Computed values

compound	system	method	remark	shortest bond length Ge-Ge [Å]	longest bond length Ge-Ge [Å]	bond length Ge-Si (to the adsorbate) [Å]
Ge(100)-p(2×2) (clean, buckled dimers)	surface Ge atom (bonded to 3 Ge, and to Si of the adsorbate; 0.5 Å below the adsorbate-free surface's top heavy atom) beside the adsorbed product of the step SiH(NMe2)3 → SiH(NMe2)2* + NMe2*, surface concentration Γ = 0.78 nm⁻²	r²SCAN+rVV10	the product may have lower forms	2.45	2.50	2.37